Simulation summary

In4CoSc5 (No. 123) | r2SCAN | slope of ln(magnetic moment) vs. ln(volume) 0.71 | bulk modulus 75.9 GPa